Relaxed structures from a DFT study of Au on Hf's site at the I2 stacking fault on (0001) in Hf (P63/mmc)

They can include metastable forms and reference structures, such as a clean host or a free molecule. Learned potentials proposed many of the starting structures, and made any amorphous part.

A guest at one site (AuHf119), relaxed in r2SCAN:
120
Lattice="9.5955 -5.54 0 0 11.08 0 -1.5993 -0.9233 25.3368" pbc="T T T"
Hf 6.398 -3.693 2.475
Hf 1.597 -0.921 2.476
Hf 4.798 -0.921 2.484
Hf 7.995 -0.925 2.484
Hf 0.001 1.843 2.476
Hf 3.198 1.847 2.474
Hf 6.4 1.846 2.483
Hf 1.602 4.616 2.484
Hf 4.799 4.62 2.483
Hf 7.999 4.618 2.476
Hf 0.001 7.388 2.475
Hf 3.197 7.386 2.484
Hf 4.793 -2.769 4.995
Hf 8.002 -2.772 5.004
Hf 3.193 -0.004 5.005
Hf 6.397 -0.001 5.012
Hf 1.593 2.767 5.005
Hf 4.8 2.771 4.995
Hf 7.994 2.777 5.003
Hf -0.001 5.536 4.995
Hf 3.198 5.54 5.012
Hf 6.402 5.535 5.003
Hf 1.6 8.315 5.004
Hf -0.001 -0.001 5.054
Hf 6.369 -3.677 7.506
Hf 1.566 -0.904 7.537
Hf 4.783 -0.921 7.545
Hf 8.002 -0.937 7.545
Hf 0 1.808 7.537
Hf 3.228 1.864 7.506
Hf 6.407 1.859 7.545
Hf 1.594 4.603 7.545
Hf 4.813 4.619 7.545
Hf 8.029 4.636 7.538
Hf 0 7.354 7.506
Hf 3.189 7.398 7.545
Hf 4.796 -2.77 10.082
Hf 7.991 -2.771 10.062
Au 0 0 10.137
Hf 3.196 0.003 10.063
Hf 6.396 0 10.074
Hf 1.6 2.766 10.063
Hf 4.797 2.77 10.083
Hf 8 2.769 10.061
Hf -0.001 5.539 10.082
Hf 3.198 5.539 10.074
Hf 6.398 5.544 10.061
Hf 1.596 8.306 10.062
Hf 7.995 -4.615 12.636
Hf 6.43 -1.861 12.623
Hf 1.604 0.926 12.635
Hf 4.769 0.904 12.624
Hf 7.995 0.96 12.623
Hf 3.167 3.678 12.624
Hf 4.829 6.444 12.623
Hf 1.603 6.499 12.623
Hf 0.001 9.231 12.636
Hf 3.241 -1.87 12.661
Hf 0.001 3.742 12.661
Hf 6.356 3.669 12.662
Hf 1.595 -0.921 15.143
Hf 0 1.842 15.143
Hf 7.999 4.618 15.141
Hf 6.409 -3.7 15.16
Hf 4.805 -0.925 15.184
Hf 7.993 -0.917 15.184
Hf 3.185 1.839 15.161
Hf 6.392 1.84 15.183
Hf 1.601 4.624 15.184
Hf 4.79 4.615 15.183
Hf 0 7.4 15.16
Hf 3.202 7.381 15.184
Hf 8 -4.618 17.713
Hf 3.195 -1.843 17.715
Hf 6.397 -1.847 17.711
Hf 1.597 0.922 17.712
Hf 4.799 0.925 17.712
Hf 7.998 0.923 17.711
Hf 0.002 3.689 17.715
Hf 3.201 3.694 17.712
Hf 6.403 3.697 17.716
Hf 1.599 6.463 17.711
Hf 4.799 6.465 17.711
Hf 0.001 9.237 17.713
Hf 6.396 -3.694 20.23
Hf 1.598 -0.923 20.23
Hf 4.797 -0.924 20.234
Hf 7.995 -0.925 20.231
Hf 0 1.846 20.23
Hf 3.196 1.845 20.229
Hf 6.396 1.847 20.233
Hf 1.598 4.617 20.234
Hf 4.797 4.616 20.233
Hf 7.996 4.616 20.229
Hf -0.001 7.386 20.23
Hf 3.197 7.387 20.231
Hf 7.996 -4.616 22.763
Hf 3.2 -1.846 22.766
Hf 6.398 -1.846 22.764
Hf 1.601 0.924 22.762
Hf 4.798 0.924 22.764
Hf 7.997 0.923 22.762
Hf 0.001 3.694 22.766
Hf 3.199 3.694 22.764
Hf 6.398 3.694 22.765
Hf 1.6 6.464 22.764
Hf 4.798 6.464 22.762
Hf 0.001 9.233 22.763
Hf 6.396 -3.694 25.287
Hf 1.599 -0.923 25.288
Hf 4.798 -0.924 25.29
Hf 7.995 -0.925 25.285
Hf 0 1.846 25.288
Hf 3.198 1.847 25.286
Hf 6.396 1.847 25.287
Hf 1.599 4.617 25.29
Hf 4.797 4.616 25.287
Hf 7.996 4.616 25.291
Hf -0.001 7.386 25.287
Hf 3.197 7.386 25.285

A guest at one site (AuHf119), relaxed in r2SCAN:
120
Lattice="9.5955 -5.54 0 0 11.08 0 -1.5993 -0.9233 25.3368" pbc="T T T"
Hf 6.399 -3.692 2.49
Hf 1.61 -0.917 2.486
Hf 4.789 -0.917 2.485
Hf 8.002 -0.925 2.479
Hf 3.199 1.847 2.549
Hf 0.011 1.853 2.486
Hf 6.39 1.853 2.485
Hf 1.6 4.606 2.485
Hf 4.8 4.607 2.485
Hf 7.994 4.615 2.479
Hf 0.002 7.388 2.49
Hf 3.2 7.392 2.479
Hf 4.802 -2.753 5
Hf 8.009 -2.783 5
Hf -0.032 -0.018 4.977
Hf 3.197 0.028 5.032
Hf 6.427 -0.018 4.977
Hf 1.623 2.755 5.032
Hf 4.773 2.755 5.032
Hf 7.982 2.757 5
Hf 0.017 5.535 5
Hf 6.378 5.534 5
Hf 3.198 5.575 4.977
Hf 1.594 8.328 5
Hf 6.398 -3.693 7.535
Hf 1.553 -0.886 7.522
Hf 4.846 -0.887 7.522
Hf 8.042 -0.949 7.537
Hf 0.009 1.788 7.522
Hf 6.389 1.787 7.522
Hf 1.655 4.641 7.522
Hf 4.742 4.639 7.522
Hf 7.952 4.591 7.536
Hf 0.001 7.387 7.535
Hf 3.199 7.439 7.537
Au 3.199 1.847 7.593
Hf 3.198 -0.004 10.034
Hf 1.596 2.771 10.034
Hf 4.8 2.771 10.034
Hf 8.015 -2.795 10.073
Hf 4.809 -2.741 10.073
Hf -0.048 -0.028 10.082
Hf 6.443 -0.028 10.083
Hf 7.974 2.745 10.072
Hf 0.03 5.535 10.073
Hf 6.364 5.534 10.072
Hf 3.197 5.594 10.083
Hf 1.586 8.338 10.073
Hf 7.99 -4.615 12.645
Hf 6.399 -1.852 12.647
Hf 3.198 -1.825 12.604
Hf 1.605 0.927 12.589
Hf 4.792 0.926 12.589
Hf 8.003 0.925 12.647
Hf 0.019 3.682 12.604
Hf 3.198 3.687 12.589
Hf 6.378 3.683 12.605
Hf 1.596 6.468 12.647
Hf 4.802 6.468 12.647
Hf -0.002 9.227 12.645
Hf 6.396 -3.694 15.191
Hf 1.6 -0.92 15.171
Hf 4.795 -0.92 15.171
Hf 8.004 -0.928 15.181
Hf 0.003 1.846 15.171
Hf 3.198 1.846 15.153
Hf 6.392 1.845 15.172
Hf 1.6 4.613 15.171
Hf 4.794 4.613 15.172
Hf 7.987 4.611 15.181
Hf -0.001 7.386 15.191
Hf 3.198 7.396 15.181
Hf 7.999 -4.617 17.715
Hf 3.199 -1.846 17.711
Hf 6.397 -1.844 17.715
Hf 1.602 0.925 17.706
Hf 4.797 0.925 17.707
Hf 7.994 0.923 17.716
Hf 0.001 3.693 17.711
Hf 3.2 3.692 17.707
Hf 6.397 3.694 17.71
Hf 1.602 6.462 17.715
Hf 4.797 6.462 17.716
Hf 0.002 9.236 17.715
Hf 6.396 -3.694 20.238
Hf 1.599 -0.923 20.234
Hf 4.797 -0.922 20.233
Hf 7.997 -0.924 20.238
Hf 0 1.846 20.234
Hf 3.198 1.846 20.232
Hf 6.395 1.845 20.235
Hf 1.6 4.615 20.233
Hf 4.795 4.616 20.235
Hf 7.995 4.616 20.236
Hf -0.001 7.387 20.238
Hf 3.198 7.387 20.238
Hf 7.999 -4.615 22.769
Hf 3.198 -1.845 22.768
Hf 6.398 -1.846 22.767
Hf 1.601 0.924 22.77
Hf 4.797 0.926 22.768
Hf 7.997 0.924 22.771
Hf 0.001 3.692 22.768
Hf 3.2 3.692 22.768
Hf 6.399 3.695 22.766
Hf 1.6 6.463 22.767
Hf 4.799 6.463 22.771
Hf 0.002 9.235 22.769
Hf 6.398 -3.695 25.29
Hf 1.599 -0.917 25.291
Hf 4.798 -0.924 25.286
Hf 7.998 -0.924 25.291
Hf 0.005 1.844 25.291
Hf 3.193 1.843 25.292
Hf 6.395 1.845 25.29
Hf 1.599 4.617 25.286
Hf 4.796 4.616 25.29
Hf 7.995 4.616 25.287
Hf -0.001 7.388 25.29
Hf 3.198 7.388 25.291

A guest at one site (AuHf119), relaxed in r2SCAN:
120
Lattice="9.5955 -5.54 0 0 11.08 0 -1.5993 -0.9233 25.3368" pbc="T T T"
Hf 6.398 -3.693 2.475
Hf 1.565 -0.879 2.475
Hf 4.834 -0.879 2.475
Hf 8.029 -0.941 2.474
Hf 0.022 1.795 2.475
Au 3.199 1.847 2.475
Hf 6.376 1.794 2.475
Hf 1.655 4.626 2.475
Hf 4.742 4.625 2.475
Hf 7.964 4.598 2.474
Hf 0.001 7.387 2.475
Hf 3.2 7.424 2.474
Hf 8.013 -2.786 4.988
Hf 4.802 -2.747 4.989
Hf -0.028 -0.016 5.011
Hf 3.198 0.022 4.969
Hf 6.423 -0.017 5.011
Hf 1.618 2.759 4.969
Hf 4.777 2.758 4.969
Hf 7.977 2.753 4.988
Hf 0.022 5.532 4.989
Hf 6.373 5.532 4.988
Hf 3.197 5.571 5.011
Hf 1.593 8.332 4.988
Hf 3.199 1.847 7.449
Hf 6.398 -3.693 7.515
Hf 1.608 -0.917 7.521
Hf 4.79 -0.918 7.523
Hf 7.999 -0.924 7.525
Hf 0.009 1.851 7.521
Hf 6.39 1.851 7.522
Hf 1.6 4.607 7.523
Hf 4.798 4.608 7.522
Hf 7.994 4.615 7.524
Hf 0.001 7.387 7.515
Hf 3.199 7.39 7.525
Hf 4.799 -2.773 10.067
Hf 7.993 -2.77 10.066
Hf -0.004 -0.002 10.072
Hf 3.198 0.001 10.068
Hf 6.402 -0.003 10.072
Hf 1.6 2.769 10.068
Hf 4.797 2.77 10.068
Hf 7.999 2.77 10.067
Hf -0.002 5.543 10.067
Hf 3.198 5.545 10.072
Hf 6.398 5.542 10.067
Hf 1.598 8.307 10.066
Hf 7.997 -4.616 12.635
Hf 3.199 -1.844 12.634
Hf 6.397 -1.846 12.636
Hf 1.6 0.924 12.634
Hf 4.798 0.924 12.634
Hf 7.996 0.924 12.637
Hf 0.002 3.692 12.634
Hf 3.199 3.694 12.634
Hf 6.396 3.693 12.634
Hf 1.599 6.463 12.636
Hf 4.798 6.463 12.637
Hf 0.001 9.234 12.635
Hf 6.396 -3.695 15.184
Hf 1.599 -0.925 15.182
Hf 4.796 -0.924 15.181
Hf 7.996 -0.924 15.184
Hf -0.002 1.847 15.182
Hf 3.199 1.847 15.181
Hf 6.396 1.845 15.183
Hf 1.598 4.615 15.181
Hf 4.796 4.617 15.183
Hf 7.996 4.617 15.182
Hf -0.002 7.387 15.184
Hf 3.198 7.386 15.184
Hf 7.997 -4.616 17.722
Hf 3.199 -1.846 17.722
Hf 6.398 -1.846 17.719
Hf 1.6 0.924 17.724
Hf 4.799 0.925 17.722
Hf 7.998 0.924 17.724
Hf 0 3.693 17.722
Hf 3.2 3.694 17.722
Hf 6.399 3.694 17.719
Hf 1.601 6.464 17.719
Hf 4.799 6.464 17.724
Hf 0.001 9.234 17.722
Hf 6.396 -3.693 20.243
Hf 1.599 -0.918 20.241
Hf 4.799 -0.925 20.237
Hf 7.994 -0.924 20.243
Hf 0.005 1.843 20.241
Hf 3.192 1.843 20.241
Hf 6.396 1.847 20.242
Hf 1.598 4.619 20.237
Hf 4.798 4.616 20.242
Hf 7.993 4.615 20.239
Hf 0 7.386 20.243
Hf 3.197 7.386 20.243
Hf 8.006 -4.611 22.77
Hf 3.19 -1.841 22.77
Hf 6.402 -1.848 22.771
Hf 1.599 0.923 22.839
Hf 4.79 0.929 22.77
Hf 7.998 0.924 22.779
Hf 0.001 3.683 22.77
Hf 3.2 3.684 22.77
Hf 6.394 3.692 22.771
Hf 1.6 6.468 22.771
Hf 4.799 6.464 22.779
Hf 0.009 9.239 22.77
Hf 3.205 -3.667 25.291
Hf 6.416 -3.713 25.291
Hf 1.598 -0.902 25.307
Hf 4.822 -0.938 25.266
Hf 0.018 1.834 25.307
Hf 3.178 1.835 25.307
Hf 6.377 1.827 25.291
Hf -1.574 4.609 25.291
Hf 1.598 4.645 25.266
Hf 4.77 4.609 25.291
Hf 7.97 4.601 25.267
Hf -0.008 7.413 25.291

A guest at one site (AuHf119), relaxed in r2SCAN:
120
Lattice="9.5955 -5.54 0 0 11.08 0 -1.5993 -0.9233 25.3368" pbc="T T T"
Hf 6.373 -3.678 2.492
Hf 1.582 -0.912 2.452
Hf 4.78 -0.905 2.468
Hf 7.991 -0.948 2.468
Hf 0.001 1.826 2.452
Hf 3.226 1.862 2.492
Hf 6.423 1.855 2.468
Hf 1.606 4.592 2.468
Hf 4.818 4.635 2.468
Hf 8.016 4.628 2.452
Hf 0.001 7.358 2.492
Hf 3.175 7.395 2.468
Hf 0 0 4.918
Hf 4.793 -2.768 4.988
Hf 8.003 -2.775 4.988
Hf 3.19 -0.005 4.987
Hf 6.396 -0.001 4.979
Hf 1.591 2.765 4.987
Hf 4.801 2.772 4.988
Hf 7.995 2.778 4.987
Hf -0.001 5.535 4.988
Hf 3.197 5.539 4.979
Hf 6.403 5.535 4.987
Hf 1.599 8.319 4.988
Hf 6.395 -3.691 7.527
Hf 1.596 -0.92 7.524
Hf 4.799 -0.924 7.523
Hf 7.998 -0.921 7.523
Hf 0.001 1.842 7.524
Hf 3.203 1.849 7.527
Hf 6.396 1.847 7.524
Hf 1.599 4.618 7.523
Hf 4.798 4.616 7.524
Hf 8.001 4.62 7.523
Hf 0.001 7.384 7.527
Hf 3.201 7.387 7.523
Hf 4.798 -2.771 10.072
Hf 7.996 -2.771 10.068
Hf -0.001 -0.001 10.063
Hf 3.198 0 10.068
Hf 6.396 -0.001 10.068
Hf 1.599 2.769 10.068
Hf 4.794 2.768 10.072
Hf 7.996 2.77 10.068
Hf 0 5.541 10.072
Hf 3.197 5.54 10.068
Hf 6.396 5.54 10.068
Hf 1.599 8.31 10.068
Hf 7.996 -4.617 12.638
Hf 3.2 -1.847 12.64
Hf 6.397 -1.846 12.64
Hf 1.599 0.923 12.637
Hf 4.798 0.923 12.639
Hf 7.996 0.923 12.637
Hf 0 3.695 12.64
Hf 3.198 3.694 12.639
Hf 6.397 3.693 12.639
Hf 1.6 6.463 12.64
Hf 4.798 6.463 12.637
Hf 0 9.234 12.638
Hf 6.397 -3.695 15.186
Hf 1.597 -0.924 15.187
Hf 4.797 -0.924 15.189
Hf 7.995 -0.923 15.184
Hf -0.002 1.845 15.187
Hf 3.197 1.846 15.184
Hf 6.395 1.846 15.187
Hf 1.598 4.616 15.189
Hf 4.796 4.615 15.187
Hf 7.995 4.616 15.19
Hf -0.002 7.388 15.186
Hf 3.198 7.385 15.184
Hf 7.997 -4.623 17.725
Hf 3.199 -1.847 17.724
Hf 6.399 -1.847 17.724
Hf 1.602 0.925 17.72
Hf 4.798 0.924 17.724
Hf 7.997 0.921 17.719
Hf 0 3.694 17.724
Hf 3.199 3.693 17.724
Hf 6.403 3.697 17.724
Hf 1.6 6.465 17.724
Hf 4.796 6.465 17.719
Hf -0.005 9.237 17.725
Hf 6.405 -3.699 20.241
Hf 1.59 -0.928 20.242
Hf 7.995 -0.928 20.242
Hf -0.009 1.841 20.242
Hf 3.201 1.848 20.243
Hf 6.397 1.856 20.241
Hf 4.806 4.612 20.241
Hf -0.001 7.396 20.241
Hf 3.194 7.388 20.242
Hf 4.797 -0.924 20.251
Hf 1.598 4.616 20.251
Hf 7.996 4.617 20.313
Hf 1.625 0.938 22.747
Hf 7.998 0.894 22.746
Hf 4.773 6.479 22.746
Hf 7.997 -4.639 22.788
Hf 6.392 -1.872 22.771
Hf 3.181 -1.828 22.772
Hf 4.825 0.932 22.771
Hf 0.007 3.668 22.772
Hf 3.219 3.712 22.771
Hf 6.418 3.705 22.789
Hf 1.575 6.471 22.771
Hf -0.019 9.245 22.788
Hf 6.363 -3.738 25.283
Hf 7.996 -0.959 25.283
Hf 1.576 -0.872 25.284
Hf 4.797 -0.924 25.284
Hf 0.032 1.801 25.284
Hf 6.453 1.841 25.284
Hf 3.229 1.864 25.283
Hf 1.599 4.616 25.284
Au 7.997 4.617 25.291
Hf 4.821 4.668 25.284
Hf -0.056 7.38 25.283
Hf 3.167 7.404 25.283
